First-principles data

Q: What does r2SCAN give for monoclinic (P21/c) ZrO2 with Y on 3.12% of the cation sites and Nb on 3.12% of the cation sites (stress-free, one quasi-random Zr30YNbO64 cell) (remark: not checked against measurements)?
A: The mean optical dielectric constant is 4.88.

Task: estimate the PBEsol result for aluminum-doped Hf0.5Zr0.5O2, monoclinic P21/c polymorph, 6.25% cation-site substitution, 1.56% of O sites vacant as compensation (lattice-matched to the polar phase's (111) plane under +1% biaxial strain, own minimum-energy orientation, cation disorder from a single Hf15Zr15Al2O63 SQS) (remark: not checked against measurements; the monoclinic phase is strongly distorted).
Answer: mean optical dielectric constant 5.03

Q: What does r2SCAN give for tetragonal (P42/nmc) ZrO2 co-doped with Gd on 3.12% and Ga on 3.12% of the cation sites, with compensating vacancies on 1.56% of the O sites (zero external stress, random alloy modelled by one Zr30GdGaO63 SQS) (remark: not checked against measurements)?
A: The mean optical dielectric constant is 5.00.

Task: estimate the r2SCAN result for the tetragonal (P42/nmc) phase of Hf0.5Zr0.5O2 doped with Ca on 3.12% of cation sites, with 1.56% of the O sites vacant for charge compensation (lattice-matched to the polar phase's (001) plane under -3% biaxial strain, own minimum-energy orientation, cation disorder from a single Zr16Hf15CaO63 SQS) (remark: not checked against measurements).
Answer: mean optical dielectric constant 4.85

Q: What does PBEsol give for In-substituted polar orthorhombic ZrO2 with In on 6.25% of cation sites and 1.56% of the O sites vacant to compensate it (zero external stress, random alloy modelled by one Zr30In2O63 SQS) (remark: not checked against measurements)?
A: The mean optical dielectric constant is 5.46.

Q: What does HSE06 give for La,Ti-codoped polar orthorhombic (Pca2_1) ZrO2 with La on 6.25% and Ti on 3.12% of the cation sites and compensating vacancies on 1.56% of the O sites (zero external stress, random alloy modelled by one Zr29La2TiO63 SQS) (remark: not checked against measurements)?
A: The mean optical dielectric constant is 4.66.

Q: What does PBEsol give for tetragonal (P42/nmc) ZrO2 with Zn on 3.12% of the cation sites and Mo on 3.12% of the cation sites (stress-free, one quasi-random Zr30ZnMoO64 cell) (remark: not checked against measurements)?
A: The mean optical dielectric constant is 5.63.

Task: estimate the PBEsol result for tetragonal (P42/nmc) ZrO2 co-doped with La on 3.12% and Ga on 3.12% of the cation sites, with compensating vacancies on 1.56% of the O sites (zero external stress, random alloy modelled by one Zr30LaGaO63 SQS) (remark: not checked against measurements).
Answer: mean optical dielectric constant 5.51

Task: estimate the PBEsol result for Yb-substituted polar orthorhombic HfO2 with Yb on 12.5% of cation sites and 3.12% of the O sites vacant to compensate it (zero external stress, random alloy modelled by one Hf28Yb4O62 SQS) (remark: not checked against measurements).
Answer: mean optical dielectric constant 4.98

Task: estimate the r2SCAN result for polar Pca2₁ ZrO2 with anion-site N at 6.25% and charge-compensating O vacancies at 3.12% of the O sites (relaxed lattice, Zr32O58N4 simulation cell) (remark: not checked against measurements; the polar phase is strongly distorted; a more distorted form of the stress-free polar phase is lower).
Answer: mean optical dielectric constant 5.23

Task: estimate the r2SCAN+rVV10 result for (La, Nb)-codoped t-ZrO2 (P42/nmc) with dopants on 6.25% and 6.25% of cation sites, respectively (lattice-matched to the polar phase's (001) plane under -2% biaxial strain, own minimum-energy orientation, cation disorder from a single Zr28La2Nb2O64 SQS) (remark: not checked against measurements).
Answer: mean optical dielectric constant 5.13